Computed values

DFT (PBEsol) run on H dopant in an interstitial position at the Σ5 [001](310) symmetric tilt grain boundary in IrAl of CsCl type, one solute atom per 0.85 nm² (remark: not checked against measurements) finished: interstitial segregation energy from bulk IrAl at the lowest-energy segregation site (negative if exothermic) = -1.53 eV
ωB97X-D3(BJ) run on WO3 + CO → WO2 + CO2 (O transfer, gas phase) (remark: spin-contaminated) finished: charge on W in the first product from Hirshfeld population analysis = 0.62 e
r2SCAN+rVV10 run on lone cobalt adatom on a pseudomorphic Mo monolayer film on Ru(0001) (remark: this method missed its lab check on metal adatoms; functionals disagree on its spin; the added element's arrangement is assumed) finished: adatom adsorption energy E_ads (gas-phase atom as zero, negative if bound) = -4.380 eV
PBE0-D3(BJ)//ωB97X-D3(BJ) run on gas-phase DEA reaction CF3OH + e⁻ → CF3O⁻ + H, parent molecule: trifluoromethanol (remark: not checked against measurements) finished: reaction threshold energy from thermochemistry at 0 K = 0.54 eV